Simulation summary

## SnPbMg2Se2Te2 [#156], 2 + 2 superlattice
SG4 results
reciprocal of the direction-averaged inverse hole effective mass: 0.750 m₀

## TaTiCo2 [#123], 1 + 1 superlattice
WC results
density of states within about 0.4 eV of the Fermi energy: 1.256 states/eV per atom
spin polarisation near the Fermi level: 4.75 %
largest atomic spin magnetic moment: 0.939 Bohr magnetons